AgPd$_{4}$La$_{2}$As$_{3}$ (#115) by r²SCAN → average atomic basin volume of lanthanum from Bader analysis 21.9 Å3, average atomic basin volume of palladium from Bader analysis 19.1 Å3, average atomic basin volume of silver from Bader analysis 18.4 Å3, average atomic basin volume of arsenic from Bader analysis 20.0 Å3
MnSrOS (#62) by r²SCAN → electric field gradient (EFG) V$_{zz}$ at sulfur nuclei -2.92 ×10²¹ V/m², η$_{Q}$(S) 0.78, magnitude of e²qQ/h at the S site 4.90 MHz, highest NQR transition frequency for S 2.69 MHz
RhLaSi (#198) by r²SCAN → electric field gradient (EFG) V$_{zz}$ at lanthanum nuclei -0.79 ×10²¹ V/m², η$_{Q}$(La) 0.00, magnitude of e²qQ/h at the La site 3.95 MHz, highest NQR transition frequency for La 0.847 MHz, electric field gradient (EFG) V$_{zz}$ at rhodium nuclei 11.4 ×10²¹ V/m², η$_{Q}$(Rh) 0.00
UCa$_{2}$Tl$_{3}$S$_{6}$ (#12) by r²SCAN+rVV10 → net magnetic moment μ 0.00 μB per atom
CuC5N2H5I (P-1) by r²SCAN+rVV10 → average Bader charge of Cu 0.47 e, average Bader charge of C 0.44 e, average Bader charge of N -1.30 e, average Bader charge of H 0.08 e, average Bader charge of I -0.45 e
GaSe$_{2}$ (#2) by r²SCAN+rVV10 → hole mass m$_{h}$ at 10° off the b-axis 0.89 m_e, hole effective mass m$_{h}$* at 11° from [100] 1.5 m_e, hole mass 4° off the ab-plane normal 20 m_e
GaCuAgF$_{6}$ (#15) by r²SCAN+U → nearest-neighbour Ga–F distance 1.88 Å, nearest-neighbour Cu–F distance 1.91 Å, nearest-neighbour Ag–F distance 2.43 Å
BiAu$_{2}$Pd (#59) by r²SCAN → ratio of absorption cross-section to particle volume for a small sphere suspended in water at wavelengths of 400 to 700 nm 15 μm²/μm³, ratio of absorption cross-section to particle volume for a small sphere suspended in water at wavelengths of 700 to 1350 nm 3.6 μm²/μm³
NbCaSbO$_{6}$ (#163) by r²SCAN shifted to the HSE06 gap → ordinary index n$_{o}$ at 589 nm (E ⊥ c) 2.06, refractive index along the c axis at 589 nm 1.91
Hf$_{2}$PuCa$_{3}$N$_{6}$ (#12) by r²SCAN → local magnetic moment on Pu 3.62 Bohr magnetons
Zn$_{2}$Sr$_{2}$BaGe$_{2}$ (#166) by r²SCAN+rVV10 → CIELAB lightness L* 73, a* (CIELAB colour) -1, b* (CIELAB color) 3, chroma C* 3
CoY$_{2}$Si$_{2}$ (#12) by r²SCAN → g(E$_{F}$) 0.53 per eV per atom
PuAu$_{2}$Br$_{6}$ (#15) by r²SCAN+rVV10 → nearest-neighbour Au–Br distance 2.43 Å, nearest-neighbour Pu–Br distance 2.66 Å
RbBe2CrF8 (R-3) by r²SCAN+U → m*$_{DOS}$ (electrons) 36 m_e, effective conduction band density of states (300 K) 5.5e+21 cm^-3, energy separation to the next conduction band of the same spin 0.00 eV, energy distance to the bottom of the conduction band of opposite spin 0.83 eV, density of states effective mass of holes 24 m_e, valence band effective density of states N$_{v}$ at 300 K 2.9e+21 cm^-3
Sn$_{3}$Ga$_{4}$InBa$_{2}$ (#115) by r²SCAN → Ga 4s orbital occupancy per atom 1.3, occupied Ga 4s band center relative to the Fermi level -6.36 eV, Ga 4p orbital occupancy per atom 2.2, occupied Ga 4p band center relative to the Fermi level -3.45 eV, Sn 5s orbital occupancy per atom 1.3, occupied Sn 5s band center relative to the Fermi level -7.66 eV
Pd$_{2}$BaSb (#59) by r²SCAN+rVV10 → reflectance at a wavelength of 450 nm 36 %, reflectance at a wavelength of 550 nm 44 %, reflectance at a wavelength of 633 nm 42 %, reflectance at a wavelength of 650 nm 42 %
Al$_{5}$HfSc$_{4}$ (#123) by r²SCAN → nearest-neighbour Hf–Al distance 2.96 Å, nearest-neighbour Sc–Al distance 2.99 Å
Zr2PdPtCu2In2 (P-4m2) by r²SCAN → position of the reflectivity dip 430 nm, minimum reflectance of the dip 40 %
Zn$_{8}$AgMg$_{3}$ (#156) by r²SCAN → average atomic basin volume of magnesium from Bader analysis 6.4 Å3, average atomic basin volume of silver from Bader analysis 21.3 Å3, average atomic basin volume of zinc from Bader analysis 18.5 Å3
Ag$_{5}$Mg$_{2}$ (#15) by r²SCAN → average volume per atom 17.6 Å^3/atom
YBiO4 (P21/c) by r²SCAN → electric field gradient (EFG) V$_{zz}$ at yttrium nuclei 5.04 ×10²¹ V/m², η$_{Q}$(Y) 0.81, electric field gradient (EFG) V$_{zz}$ at bismuth nuclei 12.5 ×10²¹ V/m², η$_{Q}$(Bi) 0.43, magnitude of e²qQ/h at the Bi site 127 MHz, highest NQR transition frequency for Bi 20.9 MHz
PdCoP$_{2}$O$_{7}$ (#5) by r²SCAN+U → average atomic basin volume of cobalt from Bader analysis 9.8 Å3, average atomic basin volume of palladium from Bader analysis 16.3 Å3, average atomic basin volume of phosphorus from Bader analysis 2.8 Å3, average atomic basin volume of oxygen from Bader analysis 13.7 Å3
Cu$_{3}$Ca$_{2}$Ge$_{5}$ (#72) by r²SCAN → PDOS(E$_{F}$) of calcium 3d orbitals per eV per atom of Ca 0.16, PDOS(E$_{F}$) of copper 3d orbitals per eV per atom of Cu 0.090, PDOS(E$_{F}$) of germanium 4s orbitals per eV per atom of Ge 0.036, PDOS(E$_{F}$) of germanium 4p orbitals per eV per atom of Ge 0.26
CaScSb (P4/nmm) by r²SCAN+rVV10 → electric field gradient (EFG) V$_{zz}$ at calcium nuclei -2.02 ×10²¹ V/m², η$_{Q}$(Ca) 0.33, magnitude of e²qQ/h at the Ca site 1.99 MHz, highest NQR transition frequency for Ca 0.422 MHz, electric field gradient (EFG) V$_{zz}$ at scandium nuclei -1.52 ×10²¹ V/m², η$_{Q}$(Sc) 0.87